Simulation summary

Compound, Symmetry, Method, Mean electron mass [electron masses]
Sr3Ca3Ga4P8, C2, DFT-LDA, 0.38
Ta2O5, Pbam, r²SCAN, 0.73